Calculated properties

When MgZrO3 (R3c) (ion: H, by: interstitial, directions: 3) is calculated with a learned potential (on structures that it relaxed and DFT didn't), the MLFF-predicted migration energy E_m for 3D diffusion of H_i is 0.718 eV.